We ran GGA-PBEsol on In4HgSeTe2 (P2/m) and found that its N(E) within ~0.4 eV of EF is 0.379 states/eV per atom. When PdAl (Pnma) is calculated with r²SCAN, the calculated density is 7.711 g/cm^3, the average nearest-neighbor distance is 2.567 Å, the unit-cell parameter a is 4.986 Å, the lattice parameter b is 4.403 Å, the lattice parameter c is 5.234 Å and the mean bond length at the Al site for 6-fold coordination is 2.643 Å. As measured, PdAl (rhombohedral, R-3) has a density of 7.75 g/cm³ (298 K, X-ray density, X-ray diffraction).